Calculated properties

Task: estimate the HSE06 hybrid DFT result for interstitial H in amorphous In-Sn-O with an In/Sn atomic ratio of 1/1 (mean over sites) (remark: a learned potential made the glass; not checked against measurements).
Answer: lowest single-hop barrier (charge +1, the proton moves to another O) 0.80 eV

Task: estimate the r2SCAN meta-GGA result for a regular Si-Si bond with added H and OH near the interface of SiO2 on Si(001) (0.2 Å into the amorphous SiO2 from interface 2) (remark: one site in one model; a lower structure may be missing; its depth differs with its charge; not checked against measurements).
Answer: passivation reaction energy (negative if exothermic) exchanging atoms with H2 molecules and O2 molecules (Fermi level at mid-gap of Si) -2.89 eV and passivation reaction energy (negative if exothermic) from H2O (Fermi level at mid-gap of Si) -0.41 eV

Q: What does r2SCAN meta-GGA give for Hf at the Cu Σ3 (112)[1-10] symmetric tilt GB (fcc) (one solute atom per 0.63 nm²) (remark: not checked against measurements)?
A: The free-surface segregation energy from a substitutional site in bulk Cu (negative if bound) (solute at its most stable site on either fracture surface) is -0.24 eV.

Q: What does r²SCAN+rVV10 give for one CO2 molecule in amorphous GeSe2 (at one cell's bottleneck, centred 1.75 Å from the nearest atom of the undisturbed glass, closest contact C to Se 2.99 Å, at the transition state) (remark: a learned potential made the glass; counted from a lower form of the glass)?
A: The harmonic wavenumber of the guest with the glass held still (highest mode) is 2380 cm-1, the harmonic wavenumber of the guest with the glass held still (2nd highest mode) is 1340 cm-1, the harmonic wavenumber of the guest with the glass held still (3rd highest mode) is 570 cm-1, the harmonic wavenumber of the guest with the glass held still (4th highest mode) is 560 cm-1, the harmonic wavenumber of the guest with the glass held still (5th highest mode) is 170 cm-1 and the harmonic wavenumber of the guest with the glass held still (6th highest mode) is 140 cm-1.

Q: What does r²SCAN molecular dynamics give for the recoil ejection of AlCl from the surface of Cl/Al(111) at a coverage of 14.5 atoms/nm² (kick along the outward normal to the group fragment of 1 Al and 1 Cl as a whole with ligands that it shared with its neighbours, which has 8 Al-Al and 1 Cl-Al bonds to the surface and whose Al lies 5.68 Å below the highest atom, 0.83 nm² cell at 0 K, one trajectory after a recoil of 11.31 eV)?
A: The gain in potential energy (at 114.27 fs) is 7.43 eV, the gain in potential energy (at 183.5 fs) is 5.84 eV, the gain in potential energy (at 231.84 fs) is 6.57 eV, the gain in potential energy (at 266.79 fs) is 6.54 eV, the gain in potential energy (at 305.74 fs) is 7.20 eV and the gain in potential energy (at 344.7 fs) is 7.30 eV.

Q: What does r²SCAN ΔSCF on r²SCAN+rVV10 geometries give for a surface O atom (bonded to 2 Zr, and to Ti of the adsorbate; 0.1 Å above the adsorbate-free surface's top heavy atom) beside intact adsorbed TiCl4 on clean (-111)-oriented monoclinic ZrO2 surface (coverage 0.75 per nm²) (remark: its lab check passed, but had no case like this)?
A: The core-level O 1s binding energy (from the vacuum level of the adsorbate-free surface, calibrated to one measured line) is 536.03 eV, the core-level O 1s binding-energy shift (relative to the substrate's own line) is 0.88 eV, the initial-state part of the O 1s shift (relative to the substrate's own line) is 0.85 eV and the final-state (screening) part of the O 1s shift (relative to the substrate's own line) is 0.03 eV.

Q: What does PBEsol + non-self-consistent spin-orbit coupling on rescaled r²SCAN geometries give for an unsupported 0.57-nm-thick nanosheet with (001) faces, made of TaP (tantalum phosphide) [I41md, #109] (4 atomic layers, unlike faces with the top one Ta-terminated, with 9 H atoms/nm² adsorbed in an ordered layer on the top face, 300 K, current along the less conductive in-plane <100> axis) (remark: not checked against measurements; the relaxation wasn't fully converged; functionals differ widely on its moments)?
A: The ballistic conductance per width is 3.26 G₀/nm, the ballistic conductance per cross-sectional area is 0.446 ×10¹⁵ S/m², the ratio to the bulk's ballistic conductance per area is 12.5 and the ratio to the bulk's conductivity (at the same constant relaxation time) is 7.35.

Q: What does r²SCAN ΔSCF on r²SCAN+rVV10 geometries give for a surface N atom (bonded to 3 Ga, and to Hf of the adsorbate; 0.1 Å below the adsorbate-free surface's top heavy atom; one of 2 alike) beside intact adsorbed HfCl4 on bare, unpassivated (10-10) GaN (coverage 1.01 per nm²) (remark: its lab check passed, but had no case like this)?
A: The core-level N 1s binding energy (from the vacuum level of the adsorbate-free surface, calibrated to one measured line) is 401.76 eV, the core-level N 1s binding-energy shift (relative to the substrate's own line) is -0.03 eV, the initial-state part of the N 1s shift (relative to the substrate's own line) is -0.10 eV and the final-state (screening) part of the N 1s shift (relative to the substrate's own line) is 0.07 eV.

Task: estimate the GGA-PBEsol result for ZrN (zirconium nitride) [Fm-3m, #225] (in shear on (111) along [-1-12], other stresses relaxed) (remark: the same calculation in r2SCAN missed its lab check; in r2SCAN an instability sets in before the peak).
Answer: ideal shear strength (first peak of the true stress) 27.8 GPa

Task: estimate the HSE06-D3(BJ)//r²SCAN+rVV10 result for the reaction O-InMe2* + MeOH → O-InMe(OMe)* + CH4 (co-reactant's ligand exchange; following O-H* + InMe3 → O-InMe2* + CH4; the grafted In is bonded to one O and one OH of the surface) on α-cristobalite SiO2(101) at a hydroxyl coverage of 4.9 nm⁻² (one OH per silanol Si) (1.63 nm² cell) (remark: r2SCAN+rVV10 missed its lab check on barriers).
Answer: activation barrier (from the adsorbed state) 1.27 eV, transition-state energy (relative to the separated reactants) 0.38 eV and reverse barrier (from the adsorbed products) 1.41 eV

Q: What does r²SCAN-D4//ωB97X-D3(BJ) give for the gas-phase dissociative electron attachment e⁻ + Zn(dmp)2 → Zn(dmp) + dmp⁻ (dmp: 3-dimethylaminopropyl) (remark: not checked against measurements)?
A: The thermochemical threshold energy at 0 K is 3.21 eV.

Q: What does LAK on r²SCAN geometries give for a Zn atom (bonded to 4 O; 2.97 Å from the defect) at interstitial H (charge +1; as a hydroxyl; nearest metals Zn at 2.4 Å, Ga at 2.4 Å, Zn at 2.6 Å, In at 2.7 Å and Ga at 2.8 Å) in amorphous 1:1:4 indium-gallium-zinc oxide (remark: such values missed their lab check; a learned potential made the glass; includes a lasting rearrangement of the glass)?
A: The quadrupole coupling C_Q of ⁶⁷Zn is 11.7 MHz.

Task: estimate the optB88-vdW//rev-vdW-DF2 result for the surface reaction CH3CH2I* → C2H5* + I* on the (0001) face of ruthenium at an initial methylcyclopentadienyl (MeCp) coverage of 1.9 nm⁻² (1.59 nm² cell) (remark: not checked against measurements).
Answer: reaction energy (each species adsorbed separately) -1.53 eV

Task: estimate the rev-vdW-DF2//r²SCAN+rVV10 result for the removal of one surface atom as LaF3(g) on rearranged fluorinated h-La2O3(0001) (with F) plus 5.0 nm⁻² of adsorbed HF (1.20 nm² cell) (remark: not checked against measurements; a rebuilt layer, which a real surface needn't reach; an upper bound).
Answer: removal energy (at the easiest site found, with any ligands taken from the surface) 4.55 eV

Task: estimate the r²SCAN+rVV10 result for tetragonal (P42/nmc) Hf0.5Zr0.5O2 with Sc on 9.38% of the cation sites and P on 9.38% of the cation sites (stress-free, one quasi-random Hf13Zr13Sc3P3O64 cell) (remark: the tetragonal cell is distorted, and is tetragonal only on average).
Answer: effective coordination number of Sc 6.0, mean bond length of Sc 2.127 Å, effective coordination number of Hf 6.2, mean bond length of Hf 2.116 Å, effective coordination number of Zr 6.2 and mean bond length of Zr 2.123 Å

Q: What does TASK give for interstitial Si near the interface of HfO2/SiO2 on Si(001) (2.5 Å into the amorphous HfO2 from interface 2, the first interface of SiO2 with HfO2, bonded to 1 Hf + 3 O at charge +2, bonded to 1 Hf + 3 O at charge 0) (remark: one site in one model; includes a wider rearrangement of the stack; not converged with the cell's size; the same calculation in HSE06 missed its lab check)?
A: The effective correlation energy U (charge +1) is -0.50 eV.